Calculations on the C(CH2CH3)(O)CCHCHCH ring adsorbed on Ru(10-15) with rev-vdW-DF2 yield a shortest bond from adsorbate O to surface Ru of 2.07 Å, a shortest bond from adsorbate C to surface Ru of 2.04 Å, a longest C-C bond length within the adsorbate of 1.55 Å and a C-O bond length within the adsorbate of 1.43 Å.